Within optB88-vdW, WMoO6 in P21/m is found to have an electron effective mass of 0.59 m_0.
AgCd2GaS4 in Pmn21 was studied in SCAN (remark: doubtful: the cell isn't fully relaxed), where its electron effective mass equals 0.16 m_0.
Within DFT (r2SCAN), B3Al2P3As2 in Imm2 (remark: doubtful) is found to have an electron effective mass of 0.34 m_0.
PbMgSeTe in P3m1 (at 3 GPa) was studied in WC (remark: doubtful), where its electron effective mass equals 0.38 m_0.
Within DFT (PBEsol), aluminum nitride (AlN) in Pa-3 is found to have an electron effective mass of 0.24 m_0.
ordered WSe1.75Te0.25 in P3m1 ((0001)-plane biaxial strain: -3%) was studied in DFT (PBE), where its electron effective mass equals 0.40 m_0.
Within DFT (r2SCAN), GaBP2 in P-4m2 is found to have an electron effective mass of 0.26 m_0.
Within DFT (r2SCAN), CSi3O8 in C2/m (remark: doubtful: two programs disagree under PBEsol) is found to have an electron effective mass of 0.77 m_0.
Ge4S2SeTe in Pm was studied in DFT-LDA (remark: doubtful), where its electron effective mass equals 0.47 m_0.
Within DFT (PBEsol), a two-dimensional (2D) nanosheet of BaSb2Te4 is found to have an electron effective mass of 0.11 m_0.
ordered Sn0.5Ge0.5Bi2S4 in C2/m was studied in DFT-LDA, where its electron effective mass equals 0.21 m_0.
Sc2Al3BN6 in Cm was studied in GLLB-SC, where its electron effective mass equals 0.60 m_0.